When neutral Cᵢ in tetragonal Rh₄Zn₂SnSi in P4/mmm, No. 123 (calculated in a cell of 32 atoms) is calculated with r²SCAN+SOC, the average DOS within approximately ±0.4 eV of the Fermi level is 0.298 states/eV per atom.
When Zn substituting for Cu in Hf4Ir3Cu in Pmm2 (1 in 4) is calculated with TASK, the average DOS within approximately ±0.4 eV of the Fermi level is 0.528 states/eV per atom.
We ran r²SCAN-L on hexagonal Ta₄AlC₃ in P6₃/mmc, No. 194 and found that its average DOS within approximately ±0.4 eV of the Fermi level is 0.320 states/eV per atom.
We ran r²SCAN+SOC on a neutral Pt-on-Pd antisite (site 3 of 4) in Nb2PtPd9 in P4/mmm (24-atom cell) and found that its average DOS within approximately ±0.4 eV of the Fermi level is 0.497 states/eV per atom.